Computed values

| crystal | space group | system | theory | remark | result |
|---|---|---|---|---|---|
| hexagonal La2O3 | P-3m1 | Co on La's site | r²SCAN | this charge state isn't settled | shortest Co–O bond length, q = -4 1.88 Å; Co displacement from the ideal lattice site, charge state -4 1.38 Å |
| ordered inverse spinel SnZn2O4 | P4122 | point defect Co_i | r²SCAN | the guest may have taken a host atom's site | shortest Co–O bond length, q = +4 1.87 Å; shortest Co–O bond length, q = +3 1.91 Å; shortest Co–O bond length, q = +2 2.05 Å |